{"formula": "single Co adatom on the Al(110) surface", "xc": "r2SCAN+rVV10", "nearest-neighbor Al distance at the saddle point of the minimum-barrier hop [angstrom]": 2.30, "hTS of the easiest hop (zero at the clean surface's outermost atom) [angstrom]": 0.59, "net atomic charge from Bader analysis at the saddle of the easiest hop [e]": -2.09, "magnitude of the adatom's Hirshfeld magnetic moment (spin only) at the easiest hop's transition state [μ_B]": 1.27}